Calculated properties

| compound | space group | case | theory | remark | result |
|---|---|---|---|---|---|
| the aqueous cleavage of the Si-O bond of Si(OH)F2-OH by H2PO4⁻ | - | 3 further explicit waters, etchant at 1 mol/L, associative path | ωB97M-V/SMD//B3LYP-D4 | this method missed its lab check | in vacuo electronic energy contribution to the free energy of activation at 25 °C 31.6 kJ/mol; solvation part of ΔG_act (continuum model, T = 25 °C) -11.7 kJ/mol; contribution of the zero-point energy change to the free energy of activation at 25 °C 8.9 kJ/mol; thermal enthalpy contribution to the Gibbs free energy of activation at 25 °C -3.6 kJ/mol; entropic component of the activation free energy (−TΔS, 25 °C) 11.9 kJ/mol |
| zinc-blende GaP | F-43m | interstitial Al, charge +1 | PBEsol (partly with r²SCAN force constants) + T-matrix | not checked against measurements; the defect's scattering is probably a little low; a charged defect's resonance can depend on the cell's size | lowest frequency of resonant phonon scattering, identified from phase shifts, sharp or broad 2.0 THz |
| amorphous In-Ga-O with In:Ga = 1:2 | - | O atom (bonded to 2 In and 1 Ga; 2.41 Å from the defect) at an O vacancy with one H 2.7 Å away (charge -1; as H on metal; the missing O was bonded to 1 In and 2 Ga; the metals nearest to the vacant site are Ga at 0.8 Å, In at 2.3 Å, Ga at 2.8 Å, Ga at 3.2 Å and Ga at 3.5 Å) | DFT (r2SCAN) | not checked against measurements; a learned potential made the glass; metals trap two of the electrons, and in HSE06 such forms are almost never as stable as charge +1; without the cell's charged background, about 0.2 eV higher per unit of positive charge; with the core hole its sign may differ | initial-state O 1s binding energy relative to the average for oxygen in the defect-free film -0.78 eV; ΔE_B(O 1s, initial state) with respect to the same site in the defect-free cell -0.30 eV |
| (101)-oriented alpha-cristobalite SiO₂ with 4.9 Q3 Si-OH surface sites per nm² | - | band of the skeletal bend at N bonded to two C and Hf (mixed with the rock of CH3 bonded to C; the highest in wavenumber of 3 such; one mode per cell) at the reacting site after the step O-H* + Hf(NEt2)4 → O-Hf(NEt2)3* + HNEt2, cell area 1.6 nm² | rev-vdW-DF2 | not checked against measurements; the product may have lower forms | absolute IR intensity A per cell (E-field perpendicular to the surface) 3.7 km/mol |
| Si–Si bond rupture in aqueous medium with OH⁻ as the etching species (silicon represented by the cluster Si(OH)₃–SiH₂F) | - | 3 extra explicit H2O, [etchant] = 1 M, associative pathway | LC-ωPBE-D3(BJ)/SMD//B3LYP-D4 | this method missed its lab check | ΔG‡ at 25 °C (maximum rise in G from the reactants or any prior minimum) 52.2 kJ/mol; log10 of the reaction rate per bond in 1/s from the Eyring equation at 25 °C with 1 M etchant 3.6 |
| a-HfO₂ on monolayer WSe₂ | - | Se atom (bonded to 3 W at 2.49 to 2.50 Å; 3.5 Å from the defect's centre; 1.4 Å into the monolayer WSe2 from the other interface) at a Se vacancy (charge 0; 1.6 Å into the monolayer WSe2 from the interface) in a stack | HSE06 on HSE06+D3(BJ) geometries | one small model of the interface | ground-state IAO charge of Se -0.12 e |
| In-Ga-Zn oxide (amorphous, 1:3:6 metal atomic ratio) | - | Ga atom (bonded to 3 O and 1 H; to 4 O without the defect; 1.69 Å from the defect) at an O vacancy holding one H (charge +1; as H on metal; the missing O was bonded to 2 Ga and 1 Zn; nearest metals Ga at 1.8 Å, Ga at 1.8 Å, Zn at 2.6 Å, Zn at 3.2 Å and Ga at 3.4 Å) | DFT (r2SCAN) | not checked against measurements; a learned potential made the glass; without the cell's charged background, about 0.2 eV higher per unit of positive charge; with the core hole its sign may differ | initial-state Ga 1s binding energy relative to the average for gallium in the defect-free film 0.80 eV; ΔE_B(Ga 1s, initial state) with respect to the same site in the defect-free cell 0.72 eV |
| Fe_Mo-V_Se defect pair in a free-standing 2H-MoSe₂ monolayer | - | - | r²SCAN+rVV10 | such values missed their lab check | (0/+) CTL above the VBM 0.19 eV; (0/+) CTL below the CBM 1.38 eV; Fermi-level position of the +1/0 charge-state transition, with the vacuum level as zero -5.39 eV; (-/0) CTL above the VBM 1.13 eV; (-/0) CTL below the CBM 0.44 eV; Fermi-level position of the 0/-1 charge-state transition, with the vacuum level as zero -4.45 eV |
| C₂SiTi₃ | No. 194 | interstitial vanadium diffusion | optB86b-vdW on r²SCAN geometries | - | m_V, lowest-energy state 0 μ_B |
| amorphous In-Ga-Zn oxide (In:Ga:Zn = 2:1:2) | - | O atom (bonded to 2 In and 1 Ga; 3.02 Å from the defect) at an O vacancy holding one H (charge -1; as H on metal; the missing O was bonded to 1 In, 1 Ga and 1 Zn; nearest metals Ga at 1.8 Å, Zn at 1.9 Å, Zn at 2.5 Å, In at 2.7 Å and Ga at 3.6 Å) | DFT (r2SCAN) | such values missed their lab check; a learned potential made the glass; it may ionize in a larger cell; metals trap two of the electrons, and in HSE06 such forms are almost never as stable as charge +1 | ¹⁷O NMR quadrupolar coupling parameter C_Q 5.35 MHz; electric field gradient asymmetry parameter 0.22 |
| C_O + H near the interface of amorphous HfO₂ on amorphous InGa₃Zn₂O₈ | - | within non-crystalline InGa₃Zn₂O₈, 6.8 Å from interface no. 2 | TASK | one site in one model; shallow levels aren't counted; the passivant doesn't stay bonded at the defect; includes a wider rearrangement of the stack | q(E_F = E_VBM), a-InGa₃Zn₂O₈ 7 e; charge state of lowest formation energy at the conduction band minimum of amorphous InGa₃Zn₂O₈ -1 e |
| monoclinic (P21/c) HfO2 with In on 6.25% of the cation sites and compensating vacancies on 1.56% of the O sites | - | clamped to the polar phase's (001) plane at -2% biaxial strain, in its own lowest orientation, one quasi-random Hf30In2O63 cell | r²SCAN+rVV10 | not checked against measurements | energy relative to the polar o-phase (Pca2_1) film -35.0 meV per formula unit |
| amorphous Ga-Zn-O with Ga:Zn = 1:1 | - | Zn atom (bonded to 4 O; 3.88 Å from the defect) at an O vacancy with one H 3.9 Å away (charge -1; as H on metal; the missing O was bonded to 3 Ga; the metals nearest to the vacant site are Ga at 1.3 Å, Ga at 1.5 Å, Zn at 1.8 Å, Zn at 3.2 Å and Zn at 3.3 Å) | HSE06 on r²SCAN geometries | such values missed their lab check; a learned potential made the glass; metals trap two of the electrons | C_Q (e²qQ/h) of ⁶⁷Zn 23.1 MHz |
| In-Ga-Zn oxide (amorphous, 3:1:2 metal atomic ratio) | - | O atom (bonded to 4 In; 3.11 Å from the defect) at an O vacancy with one H 2.8 Å away (charge -1; as H on metal; the missing O was bonded to 2 In, 1 Ga and 1 Zn; the metals nearest to the vacant site are In at 1.5 Å, In at 2.1 Å, Zn at 2.2 Å, Ga at 2.2 Å and Ga at 3.4 Å) | DFT (r2SCAN) | such values missed their lab check; a learned potential made the glass; metals trap two of the electrons, and in HSE06 such forms are almost never as stable as charge +1 | ¹⁷O NMR quadrupolar coupling parameter C_Q 1.86 MHz; electric field gradient asymmetry parameter 0.87 |
| individual cobalt adatom on a two-monolayer pseudomorphic rhodium film on Ru(0001) | - | - | DFT-PBEsol | the added element's arrangement is assumed | shortest distance to an Rh atom at the most stable adsorption site 2.31 Å; adatom height at the lowest-energy site, relative to the outermost atom of the clean surface 1.63 Å; atoms-in-molecules (AIM) charge at the lowest-energy site 0.32 e; unsigned Hirshfeld spin moment of the adatom in its ground-state adsorption site 2.13 μ_B; relative energy of the hcp site with respect to the fcc site -0.154 eV |
| the reaction SiH3Cl* → SiH3* + Cl* on Si-terminated NbSi2(10-12) precovered with 3.9 N(CH3)2 per nm² | - | 1.53 nm² cell | harmonic transition-state theory on r²SCAN+rVV10//rev-vdW-DF2 | the same calculation in rev-vdW-DF2 missed its lab check on clean surfaces' barriers; the surface itself rearranges; the layer rearranges into a higher form than its reference, and a lower one may exist; only an estimate, as no saddle converged | common logarithm of the rate constant of the back reaction in s⁻¹ per site, at 300 °C and unit coverages 4.9 |
| polar orthorhombic (Pca21) HfO₂ with Al on 12.5% of the cation sites and Mo on 6.25% of the cation sites | - | no applied stress, one SQS realization with cell contents Hf₂₆Al₄Mo₂O₆₄ | r²SCAN+rVV10 | - | cell volume normalized per cation site 32.74 Å³; d_polar, anion average, referenced to fluorite sites 0.193 Å |
| OH-terminated MgO(111) with a bridging OH density of 13.1 nm⁻² | - | C atom (in C5H5MgO3; bonded to H and 2 C; C-C 1.36 to 1.50 Å) of the adsorbed product of the step O-Mg(C5H5)* + O3 → O-Mg(C5H5O3)* (earlier: MgCp2 binds at O-H and loses Cp as CpH), adsorption density 1.09 nm⁻² | r²SCAN ΔSCF on r²SCAN+rVV10 geometries | not checked against measurements; the product may have lower forms | C 1s binding energy shift relative to C bonded to H, 2 C and Mg in gas-phase MgCp2 -3.08 eV; initial-state effect on the C 1s BE shift relative to the C atom bonded to H, 2 C and Mg in MgCp2 vapor -2.10 eV; ΔE_FS(C 1s) relative to C bonded to H, 2 C and Mg in gaseous Mg(C5H5)2 -0.98 eV |
| single Ti atom adsorbed on a free-standing 2H-MoS₂ monolayer at +2% biaxial strain | - | - | rev-vdW-DF2 | not checked against measurements | charge-neutral formation energy, hcp Ti reference 1.70 eV |
| hydroxylated alpha-phase Al₂O₃ (1-102) carrying terminal OH at 4.1 nm⁻² and bridging OH at 4.1 nm⁻² | - | ordered monolayer of the aminosilane C10H17NSi (O-H* + R-SiMe2(NMe2) → O-SiMe2R* + HNMe2, R = phenyl) | rev-vdW-DF2 | this kind of calculation missed its lab check | grafting density that minimizes the energy per molecule (candidates 2.05 and 2.74) 2.05 molecules/nm² |
| bare tetragonal SrTiO3(001), TiO2-ended | - | ordered monolayer of the alcohol C10H5F17O (R-OH → RO* + H*, R = 1H,1H,2H,2H-perfluorodecyl, H* on a surface anion), packing density 3.3 molecules/nm², 1 per supercell | BEEF-vdW on rev-vdW-DF2 geometries | this kind of calculation missed its lab check; such changes were mostly too negative | coating-induced vacuum level shift without band bending 0.54 eV |
| HfSi₂ | No. 63 | freestanding 0.55-nm-thick (001)-oriented thin film, 3 atomic layers thick, [100] transport direction, T = 300 K | PBEsol on rescaled r²SCAN geometries | not checked against measurements | width-normalised ballistic conductance for a chemical potential shift of -0.2 eV 4.76 G₀/nm; width-normalised ballistic conductance for a chemical potential shift of -0.1 eV 5.06 G₀/nm; width-normalised ballistic conductance for a chemical potential shift of +0.1 eV 5.57 G₀/nm; width-normalised ballistic conductance for a chemical potential shift of +0.2 eV 5.44 G₀/nm |
| interstitial C near the interface of nitrided SiO2 on the polar faces of 4H-SiC | - | 0.6 Å into the amorphous SiO2 from interface 2, the C face, (000-1), of 4H-SiC against nitrided SiO2, bonded to 1 C + 3 Si at charge +2, bonded to 1 C + 2 Si at charge -4, Fermi level at the VBM of 4H-SiC, against graphite | hybrid DFT (HSE06) | one site in one model; includes a wider rearrangement of the stack; not checked against measurements | ΔE_f, charge state 0 2.22 eV |
| bare GeO₂ rutile (110) | - | etch step *OH + *OH → *O + H2O(g) (H2O forming from OH and a neighbouring OH; once the site has reacted with 2 HF), 1.07 nm² surface cell | r²SCAN+rVV10 | sensitive to the slab's thickness | O-H distance at the transition state (a bond that the reaction forms) 1.27 Å; oxygen–hydrogen separation in the transition state for the bond that breaks 1.23 Å; transition-state O-Ge bond length, shorter of the two bonds broken 1.94 Å; transition-state O-Ge bond length, longer of the two bonds broken 2.83 Å; lower bound on the imaginary frequency of the transition state 1374 1/cm |